Within DFT-PBEsol, the band of the bend of OH bonded to Hf and Si (mixed with the Si-O stretch of OH bonded to Si; bend of OH bonded to Si; the higher in wavenumber of 2 such; 2 modes per cell) at the reacting site before the step Hf-O-H* + AlMe3 → Hf-O-AlMe2* + CH4 (earlier: HfCl4 binds at O-H and loses Cl as HCl, then H2O replaces the grafted group's Cl with OH, releasing HCl (three times)) on α-cristobalite SiO2(101) with a single-silanol density of 4.9 nm⁻² (1.6 nm² cell) (remark: not checked against measurements) is found to have an infrared intensity (per cell, field normal to the surface) of 260 km/mol.